Calculated properties

scalar-relativistic CCSD(T) predicts that an isolated pair of neutral Si and Ti atoms (lowest electronic state found, head-on collision, by centre-of-mass energy) (remark: not checked against measurements; less sure, as one determinant describes the pair poorly) has a distance of closest approach at 100 eV of 0.927 Å.

scalar-relativistic CCSD(T) predicts that the V + Ru system (two neutral atoms in free space) (lowest electronic state found, head-on collision, by centre-of-mass energy) (remark: not checked against measurements) has a distance of closest approach at 30 eV of 1.200 Å, a distance of closest approach at 100 eV of 0.993 Å, a distance of closest approach at 300 eV of 0.796 Å, a distance of closest approach at 1000 eV of 0.592 Å and a distance of closest approach at 3000 eV of 0.4089 Å.